At the DFT-r2SCAN level, substitutional S on the C site at the Si core of the basal 90° Shockley partial dislocation in SiC (P63mc, No. 186) (4H polytype, Burgers vector 1/3⟨1-100⟩, line along ⟨11-20⟩, glide plane (0001), core structure: glide set, with the single-period reconstruction, one defect per 12.3 Å of line) shows a S nearest-neighbour distance at the dislocation core (q = +2) of 2.21 Å, a Löwdin Q(S), core site, charge state +2 of -0.08 e, a distance from the dislocation core center to the most stable site, q = +2 of 2.4 Å and a ΔV/V (Voronoi) of its most favorable site in the clean core (q = +2) of 12.9 %.
According to DFT-r2SCAN, interstitial S at the perfect screw dislocation in Si (Fd-3m) (Burgers vector 1/2⟨110⟩, line along ⟨110⟩, core structure: glide set, reconstructed with a double period, one defect per 15.4 Å of line) has a d_NN(S), bulk, q = 0 of 2.10 Å, a Löwdin atomic charge on S in the bulk (q = 0) of -0.22 e and a relaxation volume Ω_rel in the bulk for charge state 0 of 18.8 Å3.